DFT results

compound	space group	system	functional	surface energy [J/m²]
Cr<sub>2</sub>NiTe<sub>4</sub> (210)	Fd-3m, No. 227	-	r2SCAN meta-GGA	0.61
defect chalcopyrite Ga<sub>2</sub>HgS<sub>4</sub> (103)	I-4, No. 82	-	r2SCAN meta-GGA	0.54
spinel MnFe2O4	Fd-3m	(311) surface	r2SCAN+U	1.44
protoenstatite (MgO<sub>3</sub>Si)	-	(010) surface plane	r2SCAN meta-GGA	1.26